Simulation summary

Formula  Space group  Functional  Remark  Electron effective mass m* [m_e]
cubic Ca4Ga6O13  I-43m, cubic  DFT-LDA  -  0.41
rhombohedral ordered Mg0.5Zn0.5O  R3m, rhombohedral  DFT-LDA  -  0.25
rhombohedral Cs2Na2CdP2  R-3m, rhombohedral  GGA-PBEsol  -  0.28
Cd6S3Se2Te  P-4m2  r²SCAN  -  0.11
monoclinic CdInGaSe2Te2  C2, monoclinic  AM05  -  0.12
monoclinic KRbLaYTe2S2  P2/m, monoclinic  HISS  doubtful  0.53
rhombohedral Sr4SnTe5  R-3m, rhombohedral  SOGGA  doubtful  0.24
orthorhombic SrLaLiSSe2  Cmcm, orthorhombic  r²SCAN  -  0.55